transition-state theory on PBEsol with r2SCAN+rVV10's prefactor predicts that an isolated Pd adatom on 2 ML of pseudomorphic Pd on W(110) (remark: not checked against measurements; the added element's arrangement is assumed; the prefactor is assumed, and may be tenfold off) has a site-exchange rate per path with a top-layer atom, 25 °C of 0.00063 s⁻¹, a site-exchange rate per path with a top-layer atom, 100 °C of 0.88 s⁻¹, a site-exchange rate per path with a top-layer atom, 250 °C of 3400 s⁻¹ and a site-exchange rate per path with a top-layer atom, 400 °C of 330000 s⁻¹.
HSE06 on r2SCAN geometries predicts that a Ga atom (bonded to 5 O; 3.93 Å from the defect) (the lower in coupling of 2 such) at an O vacancy holding one H (charge +1; as H on metal; the missing O was bonded to 2 Ga and 1 Zn; nearest metals Ga at 1.7 Å, Ga at 1.7 Å, Zn at 2.6 Å, Ga at 3.5 Å and Zn at 3.5 Å) in non-crystalline In–Ga–Zn oxide with [In]:[Ga]:[Zn] = 2:3:1 (remark: such values missed their lab check; a learned potential made the glass; includes a lasting rearrangement of the glass) has a C_Q (e²qQ/h) of ⁷¹Ga of -23.5 MHz.
r²SCAN predicts that a near-interface Si dangling bond (two C and one O back-bonds) at SiO2/3C-SiC(001) (0.8 Å into the 3C-SiC from interface 1, total charge 0, reaction: Si• + H2O → Si-OH + H) (remark: one path at one site in one model; the bonds that change differ from those named; a higher saddle may be missing; more than one step, with one saddle converged; not checked against measurements) has a TS energy referenced to the separated reactants, neutral dangling bond and gas-phase H2O of 2.03 eV.
harmonic transition-state theory on RPBE//rev-vdW-DF2 gives CpRu(CO)2(C2H5)(ads) → CpRu(CO)2(CHCH3)(ads) + H(ads) on Ru(10-15) at a C2H5 precoverage of 4.1 nm⁻² (slab area 1.69 × 10⁻¹⁴ cm² per cell) (remark: any barrier to entering the layer is left out; may be too fast, as any rise to the separated fragments isn't counted) a log10 γ (reaction probability per gas-phase collision with the surface, no blocking by the layer, 300 °C) of -16.1.
B3LYP-D4/C-PCM with no outer waters gives [Al(C10H13N2O8)(H2O)] in water (octahedral, singlet, ligand bound by 2 amine N and 3 carboxyl O, protonated at carboxyl O; ligand, in any protonation state: ethylenediaminetetraacetate) a largest harmonic vibrational wave number ν̃ of 3772 1/cm.
r²SCAN predicts that diffusion of the pair of substitutional Al and a vacancy on Ta sites along the Σ13 (31-40) twin boundary in WC-type TaN (remark: not checked against measurements; not relaxed in its magnetic state) has a segregation energy referenced to the identical defect in bulk TaN (negative values favor segregation) of -2.01 eV.
HSE predicts that a complex of a substitutional silicon impurity at the aluminum site and a substitutional magnesium impurity at the aluminum site in θ-Al2O3 (No. 12) (charge -1, spin 1/2, on the Al site with 4 O at a mean 1.77 Å and the Al site with 6 O at a mean 1.93 Å, about C1 symmetry, nucleus: O with 1 Si at 1.71 Å and 2 Al at 1.82 to 1.84 Å, 1.71 Å from the atom with the most spin) (remark: this charge is never the stable one) has a ¹⁷O isotropic hyperfine coupling constant of -162 MHz, an anisotropic part b of the ¹⁷O hyperfine interaction (A∥ = a_iso + 2b) of -14.9 MHz, a ¹⁷O C_Q of 3.78 MHz, an asymmetry parameter of the electric-field-gradient (EFG) tensor of 0.79, a Voronoi atomic spin population ρ of 0.104 electrons and a s-projected spin magnetization within the atom's PAW sphere of 0.017 electrons.
HSE gives a substitutional chlorine impurity at the oxygen site in Cu2O (No. 224) (total magnetization (μB): 1 for q = 0, 0 for q = -1, metastable minimum for q = 0) (remark: it has rearranged away from the named sites; one charge is never the lowest (negative U); such values missed their lab check) a Franck–Condon relaxation energy in charge state 0 after a vertical transition from charge state -1 of 0.27 eV and a Franck–Condon relaxation energy in charge state -1 after a vertical transition from charge state 0 of 0.22 eV.